Computed values

Task: estimate the DFT (PBEsol) result for monoclinic In2BiSbTe4 [#12].
Answer: mean distance from the In site to its 6 nearest neighbours 3.189 Å

Task: estimate the DFT (PBEsol) result for In3SbSeTe5 [Cm].
Answer: mean distance from the In site to its 6 nearest neighbours 2.995 Å

Q: What does PBE+D3(BJ) give for monoclinic InSb3Se2Te4 [#6]?
A: The mean distance from the In site to its 6 nearest neighbours is 2.921 Å.

Task: estimate the DFT (PBE) result for monoclinic Sc2InN3 [#12].
Answer: mean distance from the In site to its 6 nearest neighbours 2.340 Å

Q: What does DFT (PBE) give for monoclinic YIn3N4 [#12]?
A: The mean distance from the In site to its 6 nearest neighbours is 2.373 Å.

Task: estimate the DFT (r2SCAN) result for monoclinic In3AlN4 [#12].
Answer: mean distance from the In site to its 6 nearest neighbours 2.306 Å

Q: What does DFT (r2SCAN) give for monoclinic In2SiGeO7 [#8]?
A: The mean distance from the In site to its 6 nearest neighbours is 2.181 Å.

Task: estimate the DFT (PBEsol) result for In [C2/m].
Answer: mean distance from the In site to its 6 nearest neighbours 3.194 Å

Task: estimate the DFT (PBE) result for monoclinic InB3O6 [#5].
Answer: mean distance from the In site to its 6 nearest neighbours 2.224 Å

Task: estimate the DFT (r2SCAN) result for monoclinic Na3InF6 [#14].
Answer: mean distance from the In site to its 6 nearest neighbours 2.085 Å

Task: estimate the DFT (r2SCAN) result for monoclinic YIn2N3 [#15].
Answer: mean distance from the In site to its 6 nearest neighbours 2.360 Å

Task: estimate the DFT (r2SCAN) result for monoclinic YIn4N5 [#12].
Answer: mean distance from the In site to its 6 nearest neighbours 2.345 Å

Task: estimate the DFT (r2SCAN) result for monoclinic Sc3InN4 [#11].
Answer: mean distance from the In site to its 6 nearest neighbours 2.320 Å